DFT results

Within r²SCAN, Cu in an interstitial position next to a N atom occupying an O lattice site in m-HfO₂ (charge +2, on the O site with 3 Hf at 2.04 to 2.14 Å) (remark: such values missed their lab check) is found to have a mean initial-state O 1s binding energy shift of 2 atoms at 2.1 Å from the defect centre, relative to the pristine crystal of 1.60 eV, an O 1s binding energy shift from the defect-free crystal in the initial-state approximation, for one atom 2.7 Å from the defect centre (lower value of 2 site types at this distance) of 0.37 eV, an initial-state O 1s core-level binding energy shift relative to the pristine crystal for an atom 2.7 Å from the defect center (higher value of 2 inequivalent site types at that distance) of 0.46 eV, an initial-state O 1s BE shift vs. pristine bulk (one atom, 2.8 Å from defect center) of 1.34 eV, an initial-state O 1s BE shift vs. pristine bulk (one atom, 2.9 Å from defect center) of 0.44 eV and a mean initial-state O 1s binding energy shift of 2 atoms at 3.0 Å from the defect centre, relative to the pristine crystal of 0.36 eV.

Na on Zn's site next to S on O's site in wurtzite ZnO (P63mc) (charge +1) was studied in r²SCAN (remark: such values missed their lab check), where its initial-state O 1s BE shift vs. pristine bulk (one atom, 1.5 Å from defect center) equals 1.52 eV, its mean initial-state O 1s binding energy shift of 2 atoms at 2.4 Å from the defect centre, relative to the pristine crystal equals -0.62 eV, its initial-state O 1s BE shift vs. pristine bulk (one atom, 3.4 Å from defect center) equals 0.19 eV, its initial-state O 1s BE shift vs. pristine bulk (one atom, 3.7 Å from defect center) equals 0.74 eV, its initial-state O 1s BE shift vs. pristine bulk (one atom, 3.8 Å from defect center) equals 0.71 eV and its initial-state O 1s BE shift vs. pristine bulk (one atom, 3.9 Å from defect center) equals 0.37 eV.

A Cu atom occupying an Al lattice site in rhombohedral LaAlO₃ (charge -2) was studied in r²SCAN (remark: such values missed their lab check), where its mean initial-state O 1s binding energy shift of 6 atoms at 2.1 Å from the defect centre, relative to the pristine crystal equals -0.58 eV.

Within r²SCAN, F in an interstitial position next to a Zr atom occupying an In lattice site in bixbyite In₂O₃ (Ia-3, #206) (charge 0, on the In site with 6 O at 2.13 to 2.23 Å) (remark: such values missed their lab check) is found to have an O 1s binding energy shift from the defect-free crystal in the initial-state approximation, for one atom 2.0 Å from the defect centre (lower value of 2 site types at this distance) of -0.54 eV, an initial-state O 1s core-level binding energy shift relative to the pristine crystal for an atom 2.0 Å from the defect center (higher value of 2 inequivalent site types at that distance) of -0.20 eV, an initial-state O 1s BE shift vs. pristine bulk (one atom, 2.1 Å from defect center) of 0.00 eV, an initial-state O 1s BE shift vs. pristine bulk (one atom, 2.5 Å from defect center) of 0.00 eV, an initial-state O 1s BE shift vs. pristine bulk (one atom, 3.0 Å from defect center) of 0.02 eV and an O 1s binding energy shift from the defect-free crystal in the initial-state approximation, for one atom 3.2 Å from the defect centre (lower value of 2 site types at this distance) of -0.06 eV.

Within r²SCAN, F on O's site next to a vacancy of O in HfSiO4 (I41/amd) (charge +3) (remark: such values missed their lab check) is found to have an O 1s binding energy shift from the defect-free crystal in the initial-state approximation, for one atom 1.7 Å from the defect centre (lower value of 2 site types at this distance) of 1.35 eV, an initial-state O 1s core-level binding energy shift relative to the pristine crystal for an atom 1.7 Å from the defect center (higher value of 2 inequivalent site types at that distance) of 1.53 eV, an initial-state Si 2p BE shift vs. pristine bulk (one atom, 1.8 Å from defect center) of 2.10 eV, an initial-state O 1s BE shift vs. pristine bulk (one atom, 3.1 Å from defect center) of 2.80 eV, an O 1s binding energy shift from the defect-free crystal in the initial-state approximation, for one atom 3.2 Å from the defect centre (lower value of 2 site types at this distance) of 0.86 eV and an initial-state O 1s core-level binding energy shift relative to the pristine crystal for an atom 3.2 Å from the defect center (higher value of 2 inequivalent site types at that distance) of 2.69 eV.

Within r²SCAN, H in an interstitial position next to a Ta atom occupying a Hf lattice site in HfZrO₄ (Pc, #7) (polar orthorhombic phase, Hf and Zr in alternate (001) planes, charge -2) (remark: such values missed their lab check) is found to have an initial-state O 1s BE shift vs. pristine bulk (one atom, 4.6 Å from defect center) of -0.41 eV.

Zn on Ga's site next to interstitial Ga in beta-Ga2O3 (C2/m) (charge +2, on the Ga site with 4 O at 1.84 to 1.87 Å) was studied in r²SCAN (remark: such values missed their lab check), where its initial-state O 1s BE shift vs. pristine bulk (one atom, 1.5 Å from defect center) equals 1.93 eV, its mean initial-state O 1s binding energy shift of 2 atoms at 2.1 Å from the defect centre, relative to the pristine crystal equals 0.69 eV, its initial-state O 1s BE shift vs. pristine bulk (one atom, 2.2 Å from defect center) equals 0.23 eV, its mean initial-state O 1s binding energy shift of 2 atoms at 3.1 Å from the defect centre, relative to the pristine crystal equals 1.08 eV, its initial-state O 1s BE shift vs. pristine bulk (one atom, 3.2 Å from defect center) equals 1.50 eV and its mean initial-state O 1s binding energy shift of 2 atoms at 3.3 Å from the defect centre, relative to the pristine crystal equals 0.93 eV.

Within r²SCAN, Si on Y's site next to interstitial H in cubic Y2O3 (Ia-3) (charge +2, on the Y site with 6 O at 2.25 to 2.33 Å) (remark: such values missed their lab check) is found to have an initial-state O 1s BE shift vs. pristine bulk (one atom, 1.1 Å from defect center) of 1.80 eV, an initial-state O 1s BE shift vs. pristine bulk (one atom, 2.0 Å from defect center) of 1.18 eV, an O 1s binding energy shift from the defect-free crystal in the initial-state approximation, for one atom 2.3 Å from the defect centre (lower value of 2 site types at this distance) of 1.15 eV, an initial-state O 1s core-level binding energy shift relative to the pristine crystal for an atom 2.3 Å from the defect center (higher value of 2 inequivalent site types at that distance) of 1.33 eV, an initial-state O 1s BE shift vs. pristine bulk (one atom, 3.4 Å from defect center) of 0.68 eV and an initial-state O 1s BE shift vs. pristine bulk (one atom, 3.7 Å from defect center) of 1.28 eV.